{"compound": "anatase TiO2", "space_group": "I41/amd", "system": "Ge on Ti's site, charge +1, spin 1/2, about Cs symmetry, nucleus: Ti with 6 O at 1.87 to 2.30 Å, 2.3 Å from the atom with the most spin", "method": "r2SCAN on HSE06 geometries", "remark": "in a test radical the isotropic part was over 25% off the all-electron value", "isotropic ⁴⁷Ti hyperfine coupling a [MHz]": 2.14, "axial ⁴⁷Ti hyperfine coupling b (A∥ = a + 2b) [MHz]": 0.08}